First-principles data

According to r2SCAN, MgZn2NF3 [P4/mmm] has a crystal density of 4.92 g/cm³, a decomposition energy ΔE_d (compound minus competing phases) of 152 meV atom⁻¹ and a cohesive energy of 3.80 eV atom⁻¹.
According to AMSET without the carriers' screening of phonons (r²SCAN's bands fitted to HSE06's, with spin-orbit coupling), Se5S [C2/c] (temperature: 600, bands: hse06, carriers: electrons, doping: 19) has a Seebeck coefficient calculated with AMSET at 600 K and an electron concentration of 10¹⁹ cm⁻³ of -443 uV/K, an AMSET power factor at 600 K and optimal electron doping of 29.9 μW/(cm K²), an n-type PF_max at 600 K (AMSET, best axis) of 76.6 μW/(cm K²), an AMSET n-type PF_best/PF_worst at 600 K and the optimal doping for the best axis of 18.3 and a peak n-type ZT at 600 K with an assumed lattice thermal conductivity of 1.13.